DFT results

Calculations on the (0001) surface of NbVInC (space group P63mc) with r2SCAN yield a γ_surf of 1.84 J/m2.